Crystal  Symmetry  Case  Functional  Remark  Result
[In(C3H2O4)3]3− in water  -  octahedral, singlet, ligand bound by 6 carboxyl O; ligand, in any protonation state: malonate  ωB97M-V/SMD//B3LYP-D4 with 12 explicit outer waters  -  total IAO charge on the outer water molecules -0.75 e
Al(CH3)2Cl* dissociating to Al(CH3)2* + Cl* on Al/Cu-terminated θ-CuAl2(101)  -  -  r2SCAN+rVV10//rev-vdW-DF2  this method puts whole depositions too far uphill  energy of reaction with all species adsorbed separately 0.08 eV
elementary step MoO2Cl2* → MoOCl2* + O* on Al-covered Mo(110) with 14.3 preadsorbed Al atoms per nm²  -  in-plane cell area 1.12 nm²  harmonic transition-state theory on RPBE//rev-vdW-DF2  it may split as it lands; may be too fast, as any rise to the separated fragments isn't counted  decadic logarithm of the forward rate coefficient in s⁻¹ at 200 °C 8.3; decadic logarithm of the forward rate coefficient in s⁻¹ at 300 °C 9.2; decadic logarithm of the forward rate coefficient in s⁻¹ at 400 °C 9.8
O interstitial near the amorphous Al2O3/bixbyite In2O3(001) interface  -  2.7 Å into the amorphous Al2O3 from interface 2, bonded to 1 Al + 1 In + 1 O at charge +2, bonded to 3 Al at charge -2  HISS  one site in one model; a metastable level in HSE06; the defect moves or rebonds away from this site; its depth differs with its charge; the same calculation in HSE06 missed its lab check  0/-1 transition level above the VBM of bixbyite In2O3 3.50 eV
cyclo[CCHCHCHCH]* → CHCHCHCHC* on Pt(111)  -  -  r2SCAN+rVV10//rev-vdW-DF2  not checked against measurements  energy of reaction with all species adsorbed separately -0.66 eV
the sublimation Ga2(C7H16NO)2(tBu)4(s) → Ga2(C7H16NO)2(tBu)4(g) (C7H16NO has SMILES CC(C)(C)NCCC[O-])  -  molecular crystal, space group C2/c, 4 formula units per primitive cell, an ordered model of a disordered crystal  rev-vdW-DF2  this method missed its lab check on differences between like compounds; this functional's sublimation energies depend on the pseudopotentials  static sublimation energy without vibrational contributions 182.3 kJ mol⁻¹; enthalpy of sublimation at 298 K, estimated as the static sublimation energy minus 2RT 177.3 kJ mol⁻¹; negative of the intermolecular lattice energy 201.1 kJ mol⁻¹; negative of the intramolecular strain energy in the crystal -18.8 kJ mol⁻¹
bare a-Al2O3 surface  -  surface O atom (bonded to 2 Al; 2.8 Å below the adsorbate-free surface's top heavy atom) beside reacted acetylacetone (enol) (split into C5H7O2 (on Al) and H (on O)), adsorption density 0.90 nm⁻²  PBEsol ΔSCF on r2SCAN+rVV10 geometries  one small patch, and a learned potential made the glass; other products may be lower  O 1s binding energy (referenced to the vacuum level of the adsorbate-free surface, calibrated to one measured line) 536.20 eV; O 1s relative binding energy (substrate line set to zero) -0.69 eV
reaction PtCl2(CO)2(g) + SiHCl3(g) → Pt(SiCl3)Cl(CO)2(g) + HCl(g)  -  -  PBE0-D3(BJ)//ωB97X-D3(BJ)  not checked against measurements; a lower saddle may exist  singlet TS enthalpy at 298 K with respect to the isolated reactants (step 1 of 2) 114.8 kJ mol⁻¹
bare Si0.5Ge0.5(100), with buckled dimers (p(2×2))  -  one impact of a neutral 35 eV Ar atom, incident along the normal, aimed at a point 0.1 Å from the highest Si atom, on a line that passes 0.10 Å from Si 0.9 Å below the top and 1.97 Å from Ge 3.1 Å below the top, slab at 0 K, depths below the host's highest atom, negative above it  r2SCAN molecular dynamics  one trajectory, not a mean  substrate kinetic energy Ek at 288.4 fs 6.20 eV
an adlayer of atomic F on Al-terminated D023-ZrAl3(110)  -  1.47 nm² cell  optB88-vdW//rev-vdW-DF2  not checked against measurements; the surface itself rearranges; may be far too high, as forms that rebuild the surface were set aside  adlayer formation energy per adsorbate at 14.3/nm², with gas-phase F2 as the reference state -4.59 eV; adlayer formation energy per adsorbate at 16.3/nm², with gas-phase F2 as the reference state -4.56 eV
diamond cubic Si  Fd-3m  Al on Si's site next to Au on Si's site, charge 0, spin 1, about C3v symmetry, nucleus: Al with 3 Si at 2.43 Å and 1 Au at 2.56 Å, part of the defect, 2.56 Å from the atom with the most spin  r2SCAN on HSE06 geometries  the ground state is unsure; the isotropic part lacks core polarization  ²⁷Al isotropic hyperfine coupling constant -9.81 MHz; b(²⁷Al) = (A∥ − A_iso)/2 -0.30 MHz
interstitial chlorine in amorphous indium gallium oxide (In:Ga = 1:1)  -  -  DD-PBE0  a learned potential made the glass; not checked against measurements; a lower hop is often missed; one hop doesn't show how mobile it is  SD of the lowest hop barrier over sites, Cl hopping at charge -1 0.66 eV
low-density amorphous InGaZnO4 (4.75 g/cm³)  -  Ga atom (neighbours O at 1.79, 1.83, 1.89 and 1.94 Å; nearest metal Zn at 2.89 Å; 6.19 Å from the defect) at an O vacancy holding one H (charge 0; as H on metal; the missing O was bonded to 1 Ga and 2 Zn; nearest metals Ga at 1.7 Å, Zn at 2.8 Å, Zn at 2.8 Å, In at 3.0 Å and In at 3.6 Å)  DFT (r2SCAN)  a learned potential made the glass; this form is never the stable one in HSE06  s contribution to the local spin moment in the PAW sphere 0.005 electrons; on-site p spin magnetisation within the PAW radius 0.004 electrons; d spin density integrated over the atom's PAW sphere 0.001 electrons
ferroelectric orthorhombic hafnium oxide  -  Zr incorporated on the Hf sublattice complexed with an O monovacancy, charge +1, spin 1/2, on the O site with 3 Hf at a mean 2.10 Å, about C1 symmetry, nucleus: O with 4 Hf at 2.09 to 2.34 Å, 4.46 Å from the atom with the most spin  DD-PBE0 on HSE06 geometries  the electron may be partly the host's own  isotropic part of the ¹⁷O hyperfine tensor -12.8 MHz; uniaxial hyperfine constant b of the oxygen-17 nucleus (A∥ = a + 2b) -4.06 MHz; net spin within the atom's Voronoi cell 0.064 electrons
4H-silicon carbide  -  Zr incorporated on the C sublattice, 4H phase, Zr displaced from the quasi-cubic C site on relaxation, +1 charge state with 1 unpaired spin  r2SCAN + T-matrix  not checked against measurements; the defect's scattering is probably a little low; a charged defect's resonance can depend on the cell's size; leaves out scattering by the defect's spin or reorientation  lowest resonance frequency in phonon scattering from the phase shifts, including broad resonances 4.5 THz
aqueous oxidation of the Ge-Ge bond of GeH3-GeH3 (a cluster model of germanium) by peracetic acid  -  3 additional explicit water molecules, 1 M etchant, single-step oxidation  ωB97M-V/SMD//B3LYP-D4  this method missed its lab check; probably too high, as this functional overestimates saddles with a long O-O bond  electronic energy of the transition state relative to the separated reactants (2 Ge-O bonds form, Ge-Ge breaks, O-O breaks and H transfer) 109.1 kJ/mol